DFT results

| Crystal | Symmetry | System | Method | Mean surface energy [J/m²] | Mean tensile surface stress averaged over directions [N/m] |
|---|---|---|---|---|---|
| hexagonal Ba2AgAuP2(10-12) | P-6m2, #187 | AgP-terminated, with 2 Ba beneath and, on the other side, AuP-terminated, with 2 Ba beneath | r2SCAN+rVV10 | 0.79 | 0.2 |